At the revTPSS level, bismuth vanadium tetraoxide (I4$_1$/amd, tetragonal) (at the lattice parameters of YVO$_4$) shows a theoretical smallest direct gap of 2.282 eV.
According to DSH, Ca1 H6 Ir1 Na1 (F$\bar{4}$3m, cubic) has a theoretical smallest direct gap of 6.457 eV.
According to DSH+SOC, As4 Be1 Cd1 Ge2 (I$\bar{4}$, tetragonal) (uniaxial [001] strain of +2%) has a theoretical smallest direct gap of 0.927 eV.
According to evGW0@r2SCAN, As2 Ba1 O4 (R$\bar{3}$m, rhombohedral) has a theoretical smallest direct gap of 3.985 eV.
According to GW (G0W0@PBE), In2BP3 (I-4m2) (-1.2% biaxial strain in the (001) plane) (remark: doubtful) has a theoretical smallest direct gap of 0.881 eV.
According to HSE, Cd1 Hg1 Te2 (P$\bar{4}$m2, tetragonal) (under an applied pressure of 8 GPa) has a theoretical smallest direct gap of 1.072 eV.
According to r²SCAN, RbMgAuSe2 (Cmme) has a theoretical smallest direct gap of 2.569 eV.
According to GGA-PBEsol, K2NiF4-type distrontium titanate (strained +3.6% in shear between [110] and [001]) has a theoretical smallest direct gap of 2.090 eV.
At the HSE06+D3(BJ) level, S1 Se2 (C2, monoclinic) (+2.4% (010) biaxial strain, out-of-plane dimension fixed) shows a theoretical smallest direct gap of 2.087 eV.
According to LDA+U, titanium(IV) oxide (Pna2$_1$, orthorhombic) (+2% [010] uniaxial strain, lateral dimensions fixed) has a theoretical smallest direct gap of 3.570 eV. In the lab, unstrained TiO2 (anatase, I41/amd) shows a smallest direct gap of 3.5 eV.
At the DFT-LDA level, Ca1 O4 Sr1 (C2, monoclinic) shows a theoretical smallest direct gap of 3.384 eV.
At the rMS-RPBEl level, selenium(IV) fluoride (P2$_1$, monoclinic) (under an applied pressure of 1 GPa) shows a theoretical smallest direct gap of 4.572 eV.
According to DD-r2SCANH+SOC, Cu2 Ga2 Se3 Te1 (C2, monoclinic) (strained +2.4% in shear between [100] and [010]) has a theoretical smallest direct gap of 1.122 eV.
At the AM05 level, cubic zinc monosulfide ((110) in-plane biaxial strain of -1%) shows a theoretical smallest direct gap of 2.148 eV. In the lab, unstrained ZnS (β, F-43m) shows a band gap of 3.66 eV.
According to LDA (VWN), C2 Ge1 Si1 (P$\bar{4}$m2, tetragonal) ((001) in-plane biaxial strain of +1%) has a theoretical smallest direct gap of 1.787 eV.
According to MS0, As1 B1 Ga1 N1 (P$\bar{6}$m2, hexagonal) has a theoretical smallest direct gap of 0.560 eV.
At the r²SCAN level, Cd2 Se3 Te2 Zn3 (R3m, rhombohedral) ((11$\bar{2}$0) in-plane biaxial strain of -0.5%) shows a theoretical smallest direct gap of 0.500 eV.
At the r2SCAN+D3(BJ) level, selenium disulphide (C2, monoclinic) (+1.5% [010] uniaxial strain, lateral dimensions fixed) shows a theoretical smallest direct gap of 2.109 eV.
At the B3PW91 level, Hg2 Mg1 S3 (Cc, monoclinic) (+3.6% [010] uniaxial strain, lateral dimensions fixed) shows a theoretical smallest direct gap of 1.768 eV.
According to GGA-PBEsol, Ca2Ag2SeTeF2 (P4mm) has a theoretical smallest direct gap of 0.957 eV.
At the B1WC level, Br1 Cl2 H1 Rb4 (P2/m, monoclinic) (uniaxial [100] strain of +0.5%) shows a theoretical smallest direct gap of 4.838 eV.
At the evGW@r2SCAN level, Al1 As1 H1 Na1 (P6$_3$mc, hexagonal) (uniaxial [11$\bar{2}$0] strain of -1%) shows a theoretical smallest direct gap of 4.233 eV.
At the HLE17 level, Al4 As3 Ga2 P3 (P3m1, trigonal) shows a theoretical smallest direct gap of 1.792 eV.
At the HSE level, As2 Ga2 In2 P1 Sb1 (Pm, monoclinic) (at the lattice parameters of In$_2$Al$_2$PSbAs$_2$) shows a theoretical smallest direct gap of 0.556 eV.